Q: What does r2SCAN+rVV10 give for TlTaOBr2Cl2 in C2?
A: The electron mass within layers is 0.61 m_e, the electron density of states mass is 2.8 m_e, the effective density of conduction states at 300 K is 1.2e+20 per cm³, the distance to the next conduction band is 2.22 eV, the hole mass is 1.0 m_e and the hole mass within layers is 0.75 m_e.

Q: What does r2SCAN+rVV10 give for AgC4O2Br2 in P21/c?
A: The electron mass within layers is 1.6 m_e, the electron density of states mass is 1.5 m_e, the effective density of conduction states at 300 K is 4.6e+19 per cm³, the distance to the next conduction band is 0.18 eV, the hole mass is 1.5 m_e and the hole mass within layers is 1.0 m_e.

Q: What does r2SCAN+rVV10 give for NaVO2(IO3)2·H2O in P21?
A: The electron mass within layers is 6.7 m_e, the electron density of states mass is 9.7 m_e, the effective density of conduction states at 300 K is 7.6e+20 per cm³, the distance to the next conduction band is 0.00 eV, the hole mass is 11 m_e and the hole mass within layers is 10 m_e.

Task: estimate the r2SCAN+rVV10 result for MnSe5 in P2/m.
Answer: electron mass within layers 0.43 m_e, electron density of states mass 1.7 m_e, effective density of conduction states at 300 K 5.3e+19 per cm³, distance to the next conduction band of its spin 0.14 eV, hole mass 0.85 m_e and hole mass within layers 0.99 m_e

Q: What does r2SCAN+rVV10 give for arsenic triselenide (As2Se3) in P-1?
A: The electron mass within layers is 0.95 m_e, the electron density of states mass is 1.3 m_e, the effective density of conduction states at 300 K is 3.6e+19 per cm³, the distance to the next conduction band is 0.23 eV, the hole mass is 0.98 m_e and the hole mass within layers is 1.4 m_e.

Task: estimate the r2SCAN+rVV10 result for BeCN2 in Cm.
Answer: electron mass within layers 0.83 m_e, electron density of states mass 2.4 m_e, effective density of conduction states at 300 K 9.6e+19 per cm³, distance to the next conduction band 3.98 eV, hole mass 0.99 m_e and hole mass within layers 0.66 m_e

Task: estimate the r2SCAN+U+rVV10 result for LiCrBr4 in P2/m.
Answer: electron mass within layers 1.9 m_e, electron density of states mass 9.5 m_e, effective density of conduction states at 300 K 7.3e+20 per cm³, distance to the next conduction band of its spin 0.34 eV, hole mass 1.7 m_e and hole mass within layers 1.2 m_e

Q: What does r2SCAN+rVV10 give for K(NH3)2Cl in C2/c?
A: The electron mass within layers is 0.47 m_e, the electron density of states mass is 0.47 m_e, the effective density of conduction states at 300 K is 8.2e+18 per cm³, the distance to the next conduction band is 2.54 eV, the hole mass is 6.6 m_e and the hole mass within layers is 6.8 m_e.

Task: estimate the r2SCAN+rVV10 result for MgMoPoO6 in P21212.
Answer: electron mass within layers 1.1 m_e, electron density of states mass 3.2 m_e, effective density of conduction states at 300 K 1.4e+20 per cm³, distance to the next conduction band 0.00 eV, hole mass 3.1 m_e and hole mass within layers 5.6 m_e

Task: estimate the r2SCAN+rVV10 result for RbCl5 in Cm.
Answer: electron mass within layers 4.3 m_e, electron density of states mass 6.4 m_e, effective density of conduction states at 300 K 4.1e+20 per cm³, distance to the next conduction band 0.45 eV, hole mass 2.6 m_e and hole mass within layers 1.9 m_e

Task: estimate the r2SCAN+rVV10 result for CeHCl5 in C2/c.
Answer: electron mass within layers 43 m_e, electron density of states mass 45 m_e, effective density of conduction states at 300 K 7.5e+21 per cm³, distance to the next conduction band 0.00 eV, hole mass 5.9 m_e and hole mass within layers 4.9 m_e

Task: estimate the r2SCAN+U+rVV10 result for InSnVF6 in P1.
Answer: electron mass within layers 16 m_e, electron density of states mass 15 m_e, effective density of conduction states at 300 K 1.4e+21 per cm³, distance to the next conduction band of its spin 1.05 eV, distance to the conduction bottom of the other spin 1.22 eV and hole mass 4.3 m_e